First-principles data

Cs₂NiAl₄Si₂ (P-3m1) | r2SCAN+rVV10 | elongation of the Wulff shape 1 | flatness of the equilibrium crystal shape 3.5 | percentage area of the main crystallographic form in the equilibrium habit 64 % | Wulff-averaged surface energy 0.31 J m⁻² | nanoparticle formation energy (size 5 nm) -0.066 eV per atom | sphericity of the equilibrium crystal shape 0.69
Na₂La₂Th₅ (P-3m1) | r2SCAN+rVV10 | elongation of the Wulff shape 1 | flatness of the equilibrium crystal shape 3.29 | percentage area of the main crystallographic form in the equilibrium habit 61 % | Wulff-averaged surface energy 0.55 J m⁻² | nanoparticle formation energy (size 5 nm) 0.213 eV per atom | sphericity of the equilibrium crystal shape 0.72
tetragonal InTe (I4/mcm) | r2SCAN+rVV10 | elongation of the Wulff shape 1.73 | flatness of the equilibrium crystal shape 1 | percentage area of the main crystallographic form in the equilibrium habit 31 % | Wulff-averaged surface energy 0.35 J m⁻² | nanoparticle formation energy (size 5 nm) -0.280 eV per atom | sphericity of the equilibrium crystal shape 0.93
Ba₃GeO (Imma) | r2SCAN+rVV10 | elongation of the Wulff shape 1.07 | flatness of the equilibrium crystal shape 1.05 | Wulff-averaged surface energy 0.61 J m⁻² | nanoparticle formation energy (size 5 nm) -1.408 eV per atom | sphericity of the equilibrium crystal shape 0.92
W₂N (P6₃/mmc) | r2SCAN | elongation of the Wulff shape 1 | flatness of the equilibrium crystal shape 1.15 | percentage area of the main crystallographic form in the equilibrium habit 25 % | Wulff-averaged surface energy 2.97 J m⁻² | nanoparticle formation energy (size 5 nm) 0.038 eV per atom | sphericity of the equilibrium crystal shape 0.94
Ge₃Sb₂Se₆ (P3m1) | r2SCAN+D4 (remark: with most of the surface rearranged) | elongation of the Wulff shape 1
Ti₁₃S₂₄ (P-1) | r2SCAN | elongation of the Wulff shape 1.07 | flatness of the equilibrium crystal shape 2.22 | percentage area of the main crystallographic form in the equilibrium habit 37 % | Wulff-averaged surface energy 0.37 J m⁻² | nanoparticle formation energy (size 5 nm) -1.471 eV per atom | sphericity of the equilibrium crystal shape 0.82
FeCo₃ (Pm-3m) | r2SCAN | elongation of the Wulff shape 1 | flatness of the equilibrium crystal shape 1 | Wulff-averaged surface energy 2.61 J m⁻² | nanoparticle formation energy (size 5 nm) 0.207 eV per atom | sphericity of the equilibrium crystal shape 0.98
Hf₄Ta₂TlB₈Bi (C2/c) | r2SCAN | elongation of the Wulff shape 1.13 | flatness of the equilibrium crystal shape 8.54 | percentage area of the main crystallographic form in the equilibrium habit 83 % | Wulff-averaged surface energy 0.56 J m⁻² | sphericity of the equilibrium crystal shape 0.46
TaSbO₄F₂ (P-1) | r2SCAN | elongation of the Wulff shape 1.85 | flatness of the equilibrium crystal shape 1.02 | percentage area of the main crystallographic form in the equilibrium habit 39 % | Wulff-averaged surface energy 0.54 J m⁻² | nanoparticle formation energy (size 5 nm) -2.430 eV per atom | sphericity of the equilibrium crystal shape 0.78
In₃Zr₉N₁₀ (P-3m1) | r2SCAN | elongation of the Wulff shape 1 | flatness of the equilibrium crystal shape 6.19 | percentage area of the main crystallographic form in the equilibrium habit 77 % | Wulff-averaged surface energy 0.55 J m⁻² | nanoparticle formation energy (size 5 nm) -1.500 eV per atom | sphericity of the equilibrium crystal shape 0.55
Na2Ba4C12H7 (P3m1) | r2SCAN+rVV10 | elongation of the Wulff shape 1 | flatness of the equilibrium crystal shape 2.75 | percentage area of the main crystallographic form in the equilibrium habit 57 % | Wulff-averaged surface energy 0.89 J m⁻² | nanoparticle formation energy (size 5 nm) -0.166 eV per atom | sphericity of the equilibrium crystal shape 0.78
Ca₇AgCu₆O₁₂Cl₄ (P1) | r2SCAN+rVV10 | elongation of the Wulff shape 1.09 | flatness of the equilibrium crystal shape 3.57 | percentage area of the main crystallographic form in the equilibrium habit 65 % | Wulff-averaged surface energy 0.54 J m⁻² | nanoparticle formation energy (size 5 nm) -1.865 eV per atom | sphericity of the equilibrium crystal shape 0.68
hcp Hf | r2SCAN | elongation of the Wulff shape 1.02 | flatness of the equilibrium crystal shape 1 | percentage area of the main crystallographic form in the equilibrium habit 44 % | Wulff-averaged surface energy 2.01 J m⁻² | nanoparticle formation energy (size 5 nm) 0.346 eV per atom | sphericity of the equilibrium crystal shape 0.97
SrPdCu (Imma) | r2SCAN+rVV10 | elongation of the Wulff shape 1.05 | flatness of the equilibrium crystal shape 1.01 | percentage area of the main crystallographic form in the equilibrium habit 18 % | Wulff-averaged surface energy 0.96 J m⁻² | nanoparticle formation energy (size 5 nm) -0.213 eV per atom | sphericity of the equilibrium crystal shape 0.97
CsMg₄B₃N₆ (Immm) | r2SCAN (remark: with most of the surface rearranged) | elongation of the Wulff shape 1.38 | flatness of the equilibrium crystal shape 1.57 | percentage area of the main crystallographic form in the equilibrium habit 89 % | Wulff-averaged surface energy 0.48 J m⁻² | nanoparticle formation energy (size 5 nm) -0.916 eV per atom | sphericity of the equilibrium crystal shape 0.81
Sc₅As₂S (Pnma) | r2SCAN | elongation of the Wulff shape 1.09 | flatness of the equilibrium crystal shape 1.09 | percentage area of the main crystallographic form in the equilibrium habit 41 % | Wulff-averaged surface energy 1.14 J m⁻² | nanoparticle formation energy (size 5 nm) -1.179 eV per atom | sphericity of the equilibrium crystal shape 0.93
Ta₃RhGe₂C (P3m1) | r2SCAN | elongation of the Wulff shape 1 | flatness of the equilibrium crystal shape 1.11 | percentage area of the main crystallographic form in the equilibrium habit 37 % | Wulff-averaged surface energy 1.41 J m⁻² | nanoparticle formation energy (size 5 nm) -0.147 eV per atom | sphericity of the equilibrium crystal shape 0.89
PrNiSiN (P4/nmm) | r2SCAN | elongation of the Wulff shape 1 | flatness of the equilibrium crystal shape 1.2 | percentage area of the main crystallographic form in the equilibrium habit 51 % | Wulff-averaged surface energy 1.41 J m⁻² | nanoparticle formation energy (size 5 nm) -0.981 eV per atom | sphericity of the equilibrium crystal shape 0.91
NbMoInB₂ (Pmmn) | r2SCAN+rVV10 | elongation of the Wulff shape 1.07 | flatness of the equilibrium crystal shape 4.55 | percentage area of the main crystallographic form in the equilibrium habit 71 % | Wulff-averaged surface energy 1.01 J m⁻² | nanoparticle formation energy (size 5 nm) -0.378 eV per atom | sphericity of the equilibrium crystal shape 0.62
Ba₃(O₂)₄ (I4/mmm) | r2SCAN | elongation of the Wulff shape 1 | flatness of the equilibrium crystal shape 1.91 | percentage area of the main crystallographic form in the equilibrium habit 51 % | Wulff-averaged surface energy 0.30 J m⁻² | nanoparticle formation energy (size 5 nm) -1.611 eV per atom
ScTa2O6 (P321) | r2SCAN | elongation of the Wulff shape 1.02 | flatness of the equilibrium crystal shape 1 | Wulff-averaged surface energy 1.20 J m⁻² | nanoparticle formation energy (size 5 nm) -3.076 eV per atom | sphericity of the equilibrium crystal shape 0.96
Sr₂RuO₅ (Pnma) | r2SCAN | elongation of the Wulff shape 1.34 | flatness of the equilibrium crystal shape 1.01 | percentage area of the main crystallographic form in the equilibrium habit 44 % | Wulff-averaged surface energy 0.64 J m⁻² | nanoparticle formation energy (size 5 nm) -2.091 eV per atom | sphericity of the equilibrium crystal shape 0.90
Bi₅Ir₂O₁₂ (C2/m) | r2SCAN | elongation of the Wulff shape 1.12 | flatness of the equilibrium crystal shape 1.82 | percentage area of the main crystallographic form in the equilibrium habit 39 % | Wulff-averaged surface energy 0.45 J m⁻² | nanoparticle formation energy (size 5 nm) -1.065 eV per atom | sphericity of the equilibrium crystal shape 0.85